We ran r2SCAN on a-Hf41Si11N48 (without spin) (remark: not checked against measurements; a learned potential made the glass; rough, from one cell) and found that its bulk modulus is 170 GPa.

When Ru2Al3 (I4/mmm) is calculated with r2SCAN, the bulk modulus B (uniform strain, no internal relaxation) is 199 GPa.

When Pd (Fm-3m) is calculated with r2SCAN (remark: run without spin, though r2SCAN would give the crystal moments), the bulk modulus B (uniform strain, no internal relaxation) is 184 GPa.

When amorphous Ti42C17N41 (without spin) is calculated with r2SCAN (remark: not checked against measurements; a learned potential made the glass; rough, from one cell), the bulk modulus is 150 GPa.

We ran r2SCAN on V (Im-3m) (remark: run without spin, though r2SCAN would give the crystal moments) and found that its bulk modulus B (uniform strain, no internal relaxation) is 194 GPa.

We ran r2SCAN on TiSi2 (Fddd) and found that its bulk modulus B (uniform strain, no internal relaxation) is 151 GPa.

We ran r2SCAN on amorphous Ru50Ti50 (without spin) (remark: not checked against measurements; a learned potential made the glass; rough, from one cell) and found that its bulk modulus is 200 GPa.

We ran r2SCAN on WN (Pm-3m) and found that its bulk modulus B (uniform strain, no internal relaxation) is 372 GPa.

When HfN (Fm-3m) is calculated with r2SCAN, the bulk modulus B (uniform strain, no internal relaxation) is 291 GPa.

We ran r2SCAN on Ti2N (P42/mnm) and found that its bulk modulus B (uniform strain, no internal relaxation) is 217 GPa.

We ran r2SCAN on a-Zr41Si11N48 (without spin) (remark: not checked against measurements; a learned potential made the glass; rough, from one cell) and found that its bulk modulus is 140 GPa.

When Fe (Im-3m) (ferromagnetic) is calculated with RPBE, the bulk modulus B (uniform strain, no internal relaxation) is 164 GPa.